crystal  symmetry  case  method  remark  result
TiN2O6F2  P-3  -  r2SCAN+D3(BJ)  -  lowest optical phonon at the zone centre (negative if imaginary) 133.4 cm⁻¹
Ti3C2N  P-3m1  +1.6% strain applied along the [1-100] axis  PBEsol  -  density of states within about 0.2 eV of the Fermi level 0.237 states/eV per atom; energy relative to the unstrained cell 3.755 meV/atom; uniaxial stress, positive in tension 7.704 GPa
NbZr3CN3  Pmm2  -  HSE06  -  volume 11.7 Å³ per atom
Zr2TaSiC4  P3m1  (11-20) plane strained biaxially by +3%, remaining dimensions unchanged  HSE06  -  density of states within about 0.2 eV of the Fermi level 0.384 states/eV per atom; energy relative to the unstrained cell 30.43 meV/atom; mean in-plane stress, positive in tension 10.80 GPa
NaLiH4O2BrI  Pm  -  r2SCAN+D3(BJ)-ATM  doubtful  hole mass (harmonic mean over directions) 0.952 m_e
Hg3Mg3Se5Te  P3m1  -  MACE-MPA-0 (machine-learned potential)  -  volume 30.3 Å³ per atom
BeZnCd4Te6  Cm  -  HSE06  without LO-TO splitting  highest zone-center phonon 415 cm⁻¹
AuCu3Li4  P4/mmm  -  PBEsol  -  bulk modulus 66 GPa
TiIrCuAl  F-43m  -  MACE-MPA-0 (machine-learned potential)  -  bulk modulus 192 GPa
Mg3ZnSeTe3  R3m  -  PET-OMAD-S (machine-learned potential)  without LO-TO splitting  highest zone-center phonon 298 cm⁻¹
CaPtP  P-6m2  -  r2SCAN  -  phonon-limited resistivity at 300 K 23.1 μΩ cm
Cd3Zn2Se3STe  Cm  -  PBEsol  without LO-TO splitting  highest zone-center phonon 299 cm⁻¹
SrCaNb2B8  Immm  -  r2SCAN  -  formation energy -0.50 eV per atom
Ag2Al2SeS3  C2  -  rMS-RPBEl  -  calculated band gap 2.09 eV
Ag2GaAlO4  P-3m1  -  PET-MAD-S 1.6 (machine-learned potential)  -  volume 11.5 Å³ per atom
NbCoMo4  Cmm2  +1.6% biaxial strain parallel to (001)  PET-MAD-S 1.6 (machine-learned potential)  -  energy relative to the unstrained cell 7.426 meV/atom; mean in-plane stress, positive in tension 4.826 GPa